{"compound": "PbNbS3", "space_group": "P2", "method": "r²SCAN", "magnetic moment [μB/atom]": 0.00}
{"compound": "BaP2N4", "space_group": "Imm2", "method": "r²SCAN", "magnetic moment [μB/atom]": 0.00}